Computed values

We ran r²SCAN on Mg₂Si₂As₃P (C2, No. 5) (at a temperature of 300 K) and found that its lattice thermal conductivity along the a axis within a single 100 nm grain is 6.5 W/m-K, its lattice thermal conductivity κL of an individual 100 nm crystallite along the b axis is 7.0 W/m-K and its c-axis lattice thermal conductivity of a single 100 nm grain is 6.7 W/m-K. We ran r²SCAN on SrZnCr2O8 (R-3) (at 300 K) and found that its lattice thermal conductivity along the a axis within a single 100 nm grain is 1.3 W/m-K, its lattice thermal conductivity κL of an individual 100 nm crystallite along the b axis is 1.3 W/m-K and its c-axis lattice thermal conductivity of a single 100 nm grain is 0.97 W/m-K. When K₂Sm₂IrO₇ (R3̄c, No. 167) (at a temperature of 600 K) is calculated with r²SCAN, the lattice thermal conductivity along the a axis within a single 100 nm grain is 1.2 W/m-K, the lattice thermal conductivity κL of an individual 100 nm crystallite along the b axis is 1.2 W/m-K and the c-axis lattice thermal conductivity of a single 100 nm grain is 1.6 W/m-K. When Ca2NbN3 (Cmc21) (at 300 K) is calculated with r²SCAN, the lattice thermal conductivity along the a axis within a single 100 nm grain is 7.0 W/m-K, the lattice thermal conductivity κL of an individual 100 nm crystallite along the b axis is 7.8 W/m-K and the c-axis lattice thermal conductivity of a single 100 nm grain is 13 W/m-K. We ran r2SCAN+rVV10 on Cs2LiNbS4 (P-1) (at 300 K) and found that its lattice thermal conductivity along the a axis within a single 100 nm grain is 0.59 W/m-K, its lattice thermal conductivity κL of an individual 100 nm crystallite along the b axis is 0.51 W/m-K and its c-axis lattice thermal conductivity of a single 100 nm grain is 0.41 W/m-K. When BaPd2S4 (P21/m) (at 300 K) is calculated with r²SCAN, the lattice thermal conductivity along the a axis within a single 100 nm grain is 1.9 W/m-K, the lattice thermal conductivity κL of an individual 100 nm crystallite along the b axis is 2.9 W/m-K and the c-axis lattice thermal conductivity of a single 100 nm grain is 1.3 W/m-K. When Nd₃FeGaS₇ (P6₃, No. 173) (at a temperature of 300 K) is calculated with r²SCAN, the lattice thermal conductivity along the a axis within a single 100 nm grain is 0.58 W/m-K, the lattice thermal conductivity κL of an individual 100 nm crystallite along the b axis is 0.58 W/m-K and the c-axis lattice thermal conductivity of a single 100 nm grain is 1.0 W/m-K. We ran r²SCAN on Mg₃B₇O₁₃F boracite (at a temperature of 600 K) and found that its lattice thermal conductivity along the a axis within a single 100 nm grain is 5.4 W/m-K, its lattice thermal conductivity κL of an individual 100 nm crystallite along the b axis is 5.4 W/m-K and its c-axis lattice thermal conductivity of a single 100 nm grain is 5.1 W/m-K. When MnCrSnO₆ (P4₂nm, No. 102) (at a temperature of 600 K) is calculated with r2SCAN+U, the lattice thermal conductivity along the a axis within a single 100 nm grain is 5.8 W/m-K, the lattice thermal conductivity κL of an individual 100 nm crystallite along the b axis is 5.8 W/m-K and the c-axis lattice thermal conductivity of a single 100 nm grain is 6.1 W/m-K. When BaSr₂MgSi₂O₈ (P3̄m1, No. 164) (at a temperature of 300 K) is calculated with r²SCAN, the lattice thermal conductivity along the a axis within a single 100 nm grain is 2.3 W/m-K, the lattice thermal conductivity κL of an individual 100 nm crystallite along the b axis is 2.3 W/m-K and the c-axis lattice thermal conductivity of a single 100 nm grain is 2.6 W/m-K. We ran r²SCAN on PbCu3V2O8Cl2 (Ibam) (at 300 K) and found that its lattice thermal conductivity along the a axis within a single 100 nm grain is 1.4 W/m-K, its lattice thermal conductivity κL of an individual 100 nm crystallite along the b axis is 1.0 W/m-K and its c-axis lattice thermal conductivity of a single 100 nm grain is 1.7 W/m-K. We ran r²SCAN on Ca₂LaNbO₆ (R3, No. 146) (at a temperature of 600 K) and found that its lattice thermal conductivity along the a axis within a single 100 nm grain is 1.7 W/m-K, its lattice thermal conductivity κL of an individual 100 nm crystallite along the b axis is 1.7 W/m-K and its c-axis lattice thermal conductivity of a single 100 nm grain is 1.4 W/m-K.